Simulation summary

SrZn2Sb2 (P-3m1), +3% uniaxial strain along [11-20], other dimensions held; DFT (r2SCAN); mean NN distance: 2.846 angstrom; min. Zn–1NN distance: 2.716 angstrom; maximum first-shell bond length around zinc: 2.794 angstrom
Al2TaNbN4O2 (P1, No. 1), -2.4% uniaxial strain along [100], other dimensions held; DFT-PBE; mean NN distance: 1.829 angstrom; min. N–1NN distance: 1.852 angstrom; maximum first-shell bond length around nitrogen: 1.969 angstrom
Hf3ZrN4 (Cmmm, No. 65), +1.5% biaxial strain in the (001) plane, other dimensions held; DFT-PBEsol; mean NN distance: 2.258 angstrom; min. N–1NN distance: 2.237 angstrom; maximum first-shell bond length around nitrogen: 2.321 angstrom
CoCl2 (P-3m1, No. 164), on the lattice of CoBr2; rVV10; mean NN distance: 2.517 angstrom; average nearest-neighbor distance at the 3-coordinate Cl site: 2.517 angstrom
TaNbCN (P3m1), +1% uniaxial strain along [1-100], other dimensions held; DFT-PBE; mean NN distance: 2.251 angstrom; min. C–1NN distance: 2.245 angstrom; maximum first-shell bond length around carbon: 2.255 angstrom
MgIn3 (Pm-3m, No. 221), on the lattice of NaIn3; DFT-PBEsol; mean NN distance: 3.256 angstrom; average nearest-neighbor distance at the 12-coordinate Mg site: 3.256 angstrom
BaPbZrHfO6 (Pmm2, No. 25), on the lattice of BaPbZrTiO6; DFT-PBEsol; mean NN distance: 2.139 angstrom; average nearest-neighbor distance at the 5-coordinate Hf site: 2.013 angstrom
FeCdIn8 (C222, No. 21), +5.4% shear strain between [010] and [100]; DFT-PBEsol; mean NN distance: 2.699 angstrom; min. In–1NN distance: 2.641 angstrom; maximum first-shell bond length around indium: 3.559 angstrom
CdF2 (Fm-3m, No. 225), on the lattice of HgF2; DFT-PBE; mean NN distance: 2.447 angstrom; average nearest-neighbor distance at the 8-coordinate Cd site: 2.447 angstrom
NaBaTiBiO6 (F-43m, No. 216), on the lattice of NaBaZrBiO6; DFT-PBEsol; mean NN distance: 2.205 angstrom; average nearest-neighbor distance at the 6-coordinate Ti site: 2.001 angstrom
Sr2TiTaO6 (P4/mmm), +1.5% shear strain between [110] and [001]; DFT-PBE; mean NN distance: 2.146 angstrom; min. Ta–1NN distance: 2.002 angstrom; maximum first-shell bond length around tantalum: 2.005 angstrom
SnSi2CGe2 (P3m1, No. 156), -3% uniaxial strain along [0001], other dimensions held; DFT (r2SCAN); mean NN distance: 2.194 angstrom; min. C–1NN distance: 1.873 angstrom; maximum first-shell bond length around carbon: 1.880 angstrom
Pt8GeSi3 (Pm, No. 6), on the lattice of Ni8GeSi3; DFT-PBEsol; mean NN distance: 2.283 angstrom; average nearest-neighbor distance at the 13-coordinate Pt site: 2.544 angstrom
AlNbO4 (I-4m2, No. 119), on the lattice of ScNbO4; DFT (r2SCAN); mean NN distance: 2.030 angstrom; average nearest-neighbor distance at the 6-coordinate Al site: 2.034 angstrom
ScGa3B4O12 (R32, No. 155), on the lattice of YGa3B4O12; DFT-PBE; mean NN distance: 1.524 angstrom; average nearest-neighbor distance at the 6-coordinate Sc site: 2.293 angstrom
HfSn3S8 (P2/m), on the lattice of HfSn3Se8; PBE+D3(BJ); mean NN distance: 2.610 angstrom; average nearest-neighbor distance at the 3-coordinate S site: 2.622 angstrom